Computed values

Formula & Symmetry & System & Functional & Remark & Result \\
\hline
equiatomic cobalt-iron & Pm-3m, cubic & in shear on (110) along [1-11], other stresses relaxed & r2SCAN meta-GGA & - & shear force per unit deformed area at 21% shear strain 13.5 GPa; shear force per unit deformed area at 22.8% shear strain 13.3 GPa; shear force per unit deformed area at 24.5% shear strain 12.8 GPa \\
scandium trialuminide & Pm-3m, cubic & L12 structure, in shear on (001) along [100], other stresses relaxed & DFT (PBEsol) & past the first instability in r2SCAN & shear force per unit deformed area at 24.5% shear strain 10.2 GPa; shear force per unit deformed area at 28% shear strain 10.6 GPa; shear force per unit deformed area at 28.9% shear strain 10.6 GPa \\
cobalt monoaluminide & Pm-3m, cubic & in shear on (112) along [-1-11], other stresses relaxed & RPBE & - & shear force per unit deformed area at 42% shear strain 10.9 GPa; shear force per unit deformed area at 45.5% shear strain 10.5 GPa \\
Ru2Al3 & I4/mmm, tetragonal & Os2Al3-type structure, in shear on (010) along [100], other stresses relaxed & r2SCAN meta-GGA & past the first instability in r2SCAN & shear force per unit deformed area at 35% shear strain 20.6 GPa \\